First-principles data

According to DFT (r2SCAN), a neutral Ta vacancy in ScTaRu2 (Fm-3m) (Ta-rich) has a formation energy of 3.82 eV.
According to DFT (r2SCAN), a neutral O vacancy in Ag2MoO4 (Fd-3m) (O-rich) has a formation energy of 3.42 eV.
At the DFT (r2SCAN) level, a neutral oxygen monovacancy (VO) in NaBiTi2O6 (bismuth sodium titanate) (R3) (μ_O at the O-rich limit) shows a formation energy of 4.71 eV.
At the DFT (r2SCAN) level, a neutral zirconium monovacancy (VZr) in ZrPtZn5 (P4/mmm) (μ_Zr at the Zr-rich limit) shows a formation energy of 2.79 eV.